Relaxed structures from a DFT study of a Si vacancy near the interface of HfO2/SiO2 on Si0.75Ge0.25(001) strained to Si

They can include metastable forms and reference structures, such as a clean host or a free molecule. Learned potentials proposed many of the starting structures, and made any amorphous part.

A periodic cell (Ge44H8Hf66O260Si199, charge -2), relaxed in HSE06:
577
Lattice="10.8885 10.8885 0 -10.8885 10.8885 0 1.0626 -0.3853 38.1647" pbc="T T T"
O 2.786 2.817 0.113
O -2.276 7.955 0.148
Si -1.12 9.089 0.083
O 2.846 13.579 0.084
O 0.368 8.414 0.223
O -2.637 19.011 0.156
Si -1.46 20.133 0.239
Si 3.914 3.993 0.268
Si 1.819 7.599 0.325
Si 3.638 9.144 0.33
Si -6.782 9.366 0.301
Si 4.032 14.691 0.258
Si 2.006 17.934 0.323
Si 1.582 1.749 0.362
Si -3.519 6.938 0.445
Si 1.588 12.576 0.357
Si -3.753 17.858 0.413
Si -3.358 12.588 0.546
Si 7.47 12.678 0.526
Si -1.775 14.414 0.531
Si -1.801 3.568 0.551
Ge -8.045 10.936 1.543
Si 0.229 19.01 1.511
Si 2.733 5.703 1.618
Ge 5.412 8.121 1.575
Ge -5.191 8.179 1.602
Si -2.191 10.778 1.607
Si -5.244 13.677 1.61
Ge 2.681 10.841 1.655
Si 8.445 10.903 1.663
Si 5.644 13.616 1.658
Ge -2.623 16.26 1.74
Si 3.069 16.362 1.651
Ge 0.022 2.726 1.787
Ge 0.067 13.63 1.778
Ge -2.512 5.383 1.889
Si -0.885 6.914 2.883
Ge 6.894 9.562 2.921
Si 4.242 12.185 2.918
Si -6.597 12.263 2.943
Ge 1.449 4.235 3.036
Si 1.362 9.318 3.01
Si -9.376 9.517 2.963
Ge -3.769 9.568 2.988
Ge 1.553 15.079 3.015
Si -1.102 17.651 2.956
Si -4.001 4.065 3.144
Si -6.503 6.795 3.067
Si 4.199 6.777 3.119
Si -1.169 1.257 3.186
Si -1.071 12.113 3.186
Si -3.995 14.952 3.151
Ge 2.894 2.738 4.333
Si -7.959 8.181 4.331
Si -5.24 10.911 4.333
Ge -2.552 19.021 4.305
Si -2.573 2.693 4.445
Ge -2.423 8.053 4.353
Si 2.877 8.229 4.431
Si 5.559 10.89 4.387
Si -2.534 13.554 4.4
Ge 2.916 13.57 4.359
Si 0.182 16.377 4.435
Si 5.579 5.448 4.484
Si -5.249 5.453 4.525
Si 0.089 5.526 4.475
Si -10.654 10.819 4.467
Si 0.301 10.772 4.505
Si -6.59 9.535 5.733
Si 9.698 9.487 5.739
Si -3.913 12.234 5.744
Si 6.946 12.219 5.742
Si 1.567 17.73 5.724
Si 1.565 1.354 5.79
Si -1.18 4.066 5.809
Si 4.223 4.08 5.783
Si -3.855 6.816 5.829
Si 1.542 6.819 5.76
Si 6.99 6.8 5.798
Si -1.166 9.494 5.779
Si 4.274 9.513 5.816
Si 1.563 12.231 5.826
Si -1.169 14.952 5.769
Si 4.236 14.967 5.768
Si -7.93 10.912 7.134
Ge -2.545 10.864 7.137
Ge 8.335 10.862 7.128
Ge -5.292 13.584 7.126
Ge 5.591 13.583 7.138
Si -2.511 16.335 7.143
Ge 2.885 16.347 7.148
Ge 0.161 19.016 7.137
Si 0.187 2.7 7.169
Si -2.509 5.445 7.187
Ge 2.88 5.46 7.167
Ge 0.166 8.125 7.176
Si -5.248 8.174 7.158
Si 5.657 8.173 7.188
Si 2.951 10.915 7.187
Si 0.198 13.61 7.169
Si -1.167 1.333 8.52
Ge -3.918 4.095 8.545
Si 1.525 4.077 8.549
Si -6.592 6.801 8.528
Si 4.305 6.791 8.542
Ge 1.548 9.547 8.549
Ge -9.338 9.552 8.513
Si -1.169 12.241 8.519
Ge -3.912 14.988 8.529
Si -1.183 6.777 8.6
Si -3.903 9.519 8.557
Si 7.007 9.509 8.572
Si -6.611 12.236 8.57
Si 4.278 12.243 8.592
Si 1.521 14.986 8.55
Si -1.183 17.663 8.571
Si 2.932 2.767 9.894
Si 0.191 5.425 9.949
Si 5.616 5.449 9.943
Ge -7.95 8.155 9.939
Si -2.547 8.167 9.937
Si 8.362 8.161 9.941
Si -5.218 10.896 9.93
Si 0.129 10.877 9.909
Si 5.681 10.897 9.934
Si 11.022 10.863 9.905
Ge -2.546 13.57 9.942
Ge 8.343 13.56 9.943
Si 2.93 13.671 9.899
Si 0.187 16.326 9.946
Si 5.603 16.341 9.94
Ge 2.952 8.154 9.952
Si 1.538 1.37 11.121
Si 1.535 12.269 11.123
Si -1.201 4.089 11.275
Si 4.293 4.091 11.349
Si -3.926 6.814 11.271
Si 1.548 6.787 11.324
Si 6.974 6.811 11.273
Si -6.537 9.538 11.276
Si -1.213 9.53 11.344
Si 4.362 9.539 11.281
Si -1.204 14.987 11.276
Si 1.541 17.684 11.325
Si 9.691 9.52 11.352
Si -3.905 12.214 11.39
Si 6.99 12.21 11.397
Si 4.286 14.99 11.355
Ge 0.158 2.635 12.536
Ge -7.949 10.971 12.503
Ge 2.943 10.978 12.497
Ge 0.155 13.533 12.538
Ge -2.575 5.46 12.672
Si 2.965 5.516 12.699
Ge -5.222 8.172 12.741
Si 0.19 8.165 12.671
Ge 5.676 8.172 12.742
Ge -2.572 16.35 12.684
Si 2.958 16.412 12.702
Si 0.195 19.052 12.689
Si -2.566 10.849 12.793
Si 8.329 10.844 12.796
Si -5.244 13.603 12.758
Si 5.644 13.606 12.754
Ge 1.551 4.054 13.875
Si -9.258 9.576 13.88
Si 1.627 9.578 13.866
Ge 1.547 14.949 13.88
Si -1.166 6.832 14.059
Si -6.618 12.202 14.065
Si -1.135 12.191 14.058
Si 4.271 12.207 14.063
Si 9.759 12.186 14.061
Si -3.921 14.978 14.149
Si 6.969 14.98 14.141
Si -1.166 17.72 14.072
Si 4.225 6.898 14.18
Si 4.22 17.788 14.186
Ge -3.868 9.504 14.338
Ge 7.025 9.503 14.342
Si 2.625 2.483 15.225
Si 0.004 5.193 15.209
Si 2.624 13.374 15.224
Si 0.003 16.081 15.221
Si 0.539 0.165 15.298
Si -2.196 2.958 15.3
Si -7.64 8.759 15.348
Si 3.245 8.759 15.337
Si 0.537 11.054 15.289
Si -2.197 13.844 15.307
Si -5.052 5.743 15.439
Si 5.834 5.746 15.443
Si -5.844 10.406 15.385
Si 5.043 10.407 15.379
Si -2.649 7.812 15.618
Si 8.239 7.813 15.627
O 1.551 1.367 15.746
O 1.55 12.255 15.738
O -1.095 4.088 15.784
O -1.096 14.973 15.793
O -3.834 6.73 15.897
O 7.055 6.73 15.904
H 0.76 5.801 16.325
H 0.76 16.686 16.337
O 3.056 3.278 16.577
O 8.146 13.092 16.647
O 3.053 14.167 16.578
O 0.298 10.241 16.703
O -2.738 13.083 16.655
O 0.3 21.128 16.712
O 2.474 8.647 16.82
H -5.603 10.833 16.795
H 5.279 10.829 16.791
O 2.477 19.533 16.831
O 5.12 5.38 16.868
O 5.13 16.257 16.865
O -1.996 8.055 17.118
O -1.998 18.946 17.127
Si 1.274 9.359 17.666
Si 1.276 20.245 17.675
Si 2.586 3.368 18.114
Si 2.585 14.259 18.115
O -4.421 14.421 18.086
O 6.463 14.407 18.103
O 1.067 3.972 18.238
O -0.848 5.907 18.177
Si -3.031 13.597 18.153
Si 7.86 13.594 18.15
O 1.066 14.861 18.24
O -0.853 16.796 18.181
Si 5.307 4.638 18.274
Si 5.309 15.522 18.277
Si -1.1 7.496 18.352
O 0.329 8.249 18.371
Si -1.101 18.385 18.358
O 0.33 19.134 18.377
O -1.667 3.466 18.638
O -1.667 14.352 18.643
O 3.82 4.204 18.787
Si -0.388 4.48 18.802
O -8.934 10.254 18.843
O 1.955 10.257 18.833
O -8.224 12.786 18.753
O 2.665 12.788 18.755
O 3.818 15.097 18.786
Si -0.39 15.368 18.805
O -3.415 12.374 19.115
O 7.495 12.359 19.103
O -4.955 5.567 19.45
O 5.928 5.567 19.453
Si -8.836 11.635 19.681
Si 2.05 11.634 19.678
O -1.871 7.745 19.79
O -1.869 18.637 19.797
O 0.546 12.14 20.049
O 0.549 1.253 20.054
O -4.232 10.072 20.138
O 6.664 10.069 20.134
O -0.177 4.704 20.379
Si -3.366 11.432 20.409
Si 7.531 11.428 20.404
O -0.177 15.594 20.381
O -1.777 11.134 20.626
O 9.118 11.129 20.638
Si -4.515 5.186 20.961
O -7.976 11.463 21.033
O 2.908 11.46 21.031
Si -4.519 16.072 20.963
Si -0.504 1.023 21.228
Si -0.509 11.911 21.22
O -3.078 15.421 21.249
O -3.075 4.533 21.251
Si -1.694 7.982 21.383
Si -1.696 18.871 21.39
Hf -4.897 8.792 21.458
Hf 5.993 8.79 21.452
O -5.622 15.049 21.602
O 5.268 15.053 21.599
O -4.52 6.657 21.665
O 6.365 6.655 21.667
O 3.24 5.762 21.837
O -0.536 8.94 21.779
O -3.835 12.101 21.793
O 7.053 12.106 21.782
O 3.237 16.652 21.836
O -0.542 19.831 21.797
Hf -1.182 4.458 21.987
O -6.743 8.23 22.038
Hf -1.187 15.346 21.986
O -0.86 2.407 22.068
O 4.149 8.23 22.051
O -0.865 13.295 22.063
O -1.575 6.569 22.231
O -3.041 8.551 22.2
O 7.842 8.551 22.203
O -1.58 17.457 22.233
O 2.842 3.15 22.338
O 1.552 7.706 22.315
O 2.843 14.041 22.335
O 1.552 18.599 22.319
Si 3.876 4.371 22.361
Si 3.877 15.262 22.357
O 0.158 0.279 22.507
Si 3.011 7.191 22.538
O 0.149 11.165 22.5
Si 3.011 18.083 22.535
O -5.477 10.256 22.74
O 5.413 10.256 22.729
Hf -7.762 11.927 22.938
Hf 3.125 11.926 22.937
O 0.382 4.802 23.316
Hf 0.692 9.237 23.294
O 0.378 15.695 23.309
Hf 0.696 20.128 23.302
O 2.588 9.958 23.445
Hf -3.316 6.634 23.485
O -8.294 9.96 23.451
Hf -3.32 17.519 23.488
Hf -4.317 11.738 23.684
Hf 6.572 11.742 23.672
O -6.006 12.825 23.736
O 4.886 12.83 23.723
O 1.582 1.822 23.893
O 1.575 12.711 23.881
O 3.831 4.602 24.016
O -4.424 5.011 23.988
O 3.833 15.493 24.011
O -4.429 15.896 23.988
Hf -0.454 1.546 24.123
O -2.04 4.866 24.11
Hf -0.46 12.434 24.114
O -2.044 15.755 24.112
O 3.344 7.211 24.209
O -5.013 7.61 24.206
O 5.874 7.607 24.211
O -2.492 12.874 24.163
O 8.402 12.872 24.162
O 3.346 18.104 24.207
Hf 1.836 3.832 24.348
Hf -6.448 9.197 24.292
Hf 4.442 9.195 24.28
Hf 1.834 14.721 24.336
O 0.568 7.828 24.822
O 0.568 18.72 24.829
Hf -0.47 6.035 24.893
O -2.168 7.44 24.944
O -0.261 10.611 24.891
O 10.64 10.614 24.905
Hf -0.47 16.923 24.89
O -2.166 18.331 24.94
O 6.216 10.162 25.044
O -4.674 10.159 25.056
Hf 5.035 5.917 25.158
O -7.18 11.221 25.235
O 3.706 11.229 25.21
Hf -3.399 14.498 25.178
Hf 7.493 14.498 25.177
Hf 5.036 16.809 25.152
O 0.114 3.064 25.431
O 0.109 13.958 25.418
O 1.371 5.488 25.621
O 1.37 16.375 25.614
O -4.321 12.568 25.688
O 6.568 12.57 25.678
Hf -6.358 13.076 25.873
Hf 4.531 13.084 25.858
O 2.708 13.898 26.049
O 2.71 3.01 26.065
O -5.311 14.896 26.096
O 5.579 14.898 26.09
Hf 2.156 7.318 26.173
O -7.183 8.774 26.19
O 3.703 8.782 26.18
Hf 2.152 18.205 26.176
O -4.197 6.273 26.49
O 6.698 6.267 26.487
O 3.752 6.028 26.677
O -2.289 9.769 26.68
O 8.606 9.775 26.681
O 3.749 16.915 26.668
O -1.106 6 26.768
O -1.103 16.892 26.766
Hf -2.594 7.584 26.946
Hf 8.302 7.583 26.939
Hf -0.371 10.434 26.948
Hf -4.07 10.649 26.919
Hf 6.821 10.657 26.904
O 1.458 0.773 27.026
O 1.272 9.125 27.022
Hf 10.526 10.427 26.962
O 1.446 11.667 27
O 1.282 20.011 27.038
O -2.907 3.758 27.069
Hf -7.871 10.469 27.081
Hf 3.01 10.48 27.056
O -2.907 14.647 27.07
O -0.958 1.455 27.211
O -0.971 12.351 27.193
Hf 0.942 2.711 27.34
Hf 0.932 13.603 27.324
O -6.198 11.787 27.511
O 4.687 11.791 27.492
O -4.394 8.83 27.723
O 6.497 8.829 27.695
Hf -4.378 4.925 28.061
Hf -4.38 15.808 28.062
O 1.957 6.92 28.229
O -0.921 7.937 28.18
O 1.943 17.791 28.228
O -0.914 18.83 28.178
O -3.632 12.033 28.344
O 7.258 12.041 28.33
O -0.505 3.916 28.359
O -0.507 14.809 28.357
O 2.236 3.804 28.493
Hf -2.019 13.39 28.54
Hf 8.872 13.389 28.544
O 2.241 14.674 28.475
O -5.982 14.575 28.635
O 4.912 14.581 28.629
Hf 3.379 5.479 28.677
O -2.867 6.179 28.706
Hf 3.379 16.355 28.657
O -2.865 17.071 28.703
Hf -0.935 5.856 28.91
Hf -0.934 16.75 28.913
O -5.675 6.402 29.005
O 5.227 6.404 29.003
O -8.112 9.718 29.041
O 2.756 9.746 29.014
O -0.278 10.337 29.019
O 10.627 10.33 29.037
Hf 0.826 8.518 29.125
Hf 0.834 19.399 29.145
Hf -5.295 12.775 29.376
Hf 5.603 12.783 29.367
O 0.931 1.876 29.521
Hf 5.782 8.346 29.526
O 0.912 12.762 29.503
Hf -5.135 8.342 29.555
O -3.591 14.359 29.568
O 7.304 14.361 29.573
O -5.485 10.497 29.82
O 5.417 10.509 29.791
O 3.73 12.416 30.037
O -7.161 12.404 30.06
O 0.194 6.925 30.248
O 0.178 17.825 30.268
Hf 2.363 2.984 30.382
O -1.623 12.765 30.422
O 9.274 12.759 30.424
Hf 2.344 13.863 30.365
O -3.526 8.212 30.529
O 7.395 8.243 30.509
O 2.883 15.994 30.532
O 2.912 5.102 30.559
Hf -7.281 10.373 30.697
Hf 3.612 10.395 30.653
Hf -0.003 11.376 30.744
Hf 10.901 11.378 30.75
O -1.328 4.65 30.918
O -1.341 15.54 30.911
O 4.403 8.495 30.988
O 0.885 9.36 31.024
O 0.907 20.245 31.049
O -6.48 8.488 31.061
O -5.043 13.399 31.408
O 5.855 13.391 31.403
Hf -2.958 14.128 31.564
Hf 7.939 14.132 31.572
O 1.937 11.758 31.737
O 1.954 0.841 31.764
O 1.073 3.671 31.842
O 1.06 14.574 31.827
Si -0.292 4.484 32.139
Si -3.163 8.386 32.093
Si 7.727 8.415 32.079
Si -0.309 15.381 32.134
O 3.509 3.383 32.247
O 3.513 14.28 32.211
O -3.814 15.815 32.225
O -3.81 4.917 32.256
O -1.707 7.801 32.298
Hf 0.286 7.845 32.276
O -1.708 18.734 32.336
Hf 0.282 18.755 32.321
O 2.411 7.204 32.387
O -1.014 11.015 32.436
O 9.885 10.988 32.435
O 2.402 18.099 32.425
O -3.394 9.93 32.477
O 7.477 9.954 32.47
Hf 2.517 16.072 32.629
Hf 2.538 5.189 32.673
Si -6.053 13.487 32.694
Si 4.829 13.491 32.675
O 0.379 5.793 32.79
O 3.211 9.853 32.776
O -3.094 12.584 32.772
O 7.815 12.587 32.781
O 0.352 16.699 32.775
O -4.364 7.577 32.921
O 6.512 7.593 32.873
O -7.673 9.837 32.866
Hf 4.085 7.973 33.045
O -6.629 11.998 33.032
O 4.246 12.007 33.011
O 4.743 5.966 33.08
Hf -6.828 7.948 33.139
Si -2.484 11.136 33.092
Si 8.417 11.134 33.09
Si 2.738 11.364 33.125
O 4.737 16.84 33.105
O -1.118 3.571 33.228
Si 6.388 5.946 33.236
Si -8.14 11.36 33.161
O -1.123 14.463 33.23
Si -4.504 5.931 33.272
O 0.243 8.776 34.005
O -5.458 14.198 34.028
O 5.418 14.193 34.017
O 0.284 19.603 34.105
O 1.92 11.649 34.445
O 1.917 0.776 34.467
O 2.577 5.302 34.63
O 2.447 16.09 34.578
O -3.693 16.736 34.639
O -3.716 5.821 34.689
O 8.269 10.945 34.705
O -2.665 10.961 34.706
Si -0.905 3.417 34.901
O 3.436 7.787 34.886
Si -0.902 14.299 34.901
O 3.419 18.493 34.98
O 0.63 2.883 35.222
O 0.623 13.743 35.221
O -1.641 7.447 35.312
O -1.254 4.897 35.412
Si -0.162 8.152 35.431
O -2.094 13.369 35.419
O 8.796 13.366 35.411
O -1.257 15.78 35.419
O -1.629 18.33 35.394
O 3.476 2.527 35.478
O 3.478 13.389 35.475
Si 5.102 13.65 35.548
Si -0.143 19.012 35.542
Si 1.952 1.942 35.61
Si -2.392 6.05 35.627
Si 2.504 6.622 35.574
O 6.195 12.429 35.636
Si 1.952 12.803 35.603
Si -5.793 13.703 35.572
Si -2.402 16.929 35.624
Si 2.443 17.332 35.614
O 0.938 7.001 35.693
Si -3.09 12.122 35.75
Si 7.804 12.11 35.727
O -4.693 12.492 35.714
O 0.935 17.858 35.865
O -0.132 9.204 36.672
O 5.43 14.621 36.808
O -5.528 14.721 36.808
O -0.106 20.059 36.801
O 1.862 12.099 37.047
O 1.866 1.241 37.055
O -2.942 6.001 37.138
O 3.002 6.35 37.077
H 5.161 9.126 37.123
O -3.033 16.844 37.104
O 2.843 16.76 37.074
H -5.125 9.557 37.228
O -2.759 11.633 37.233
O 8.103 11.656 37.227
H -0.265 3.594 37.376
H -0.244 14.439 37.356
O -6.843 7.88 38.017
